First-principles data

low-density amorphous InGaZnO4 (5.53 g/cm³), In atom (neighbours O at 2.10, 2.11, 2.11, 2.19 and 2.21 Å; nearest metal Ga at 3.12 Å; 5.01 Å from the defect) at an O vacancy (charge +1; the missing O was bonded to 3 In and 1 Ga; nearest metals In at 1.7 Å, Ga at 2.0 Å, In at 2.5 Å, In at 2.5 Å and Zn at 3.3 Å) by r2SCAN meta-GGA (remark: not checked against measurements; a learned potential made the glass; this method's Ga and In couplings were 30 to 70% too small in two measured radicals; the isotropic part lacks core polarization; this form is never the stable one in HSE06) => ¹¹⁵In hyperfine tensor average (A_xx + A_yy + A_zz)/3 146 MHz, ¹¹⁵In hyperfine coupling tensor principal component (smallest in magnitude) 143 MHz, principal hyperfine parameter A_ii of ¹¹⁵In (second largest in magnitude) 143 MHz, ¹¹⁵In hyperfine coupling tensor principal component (largest in magnitude) 152 MHz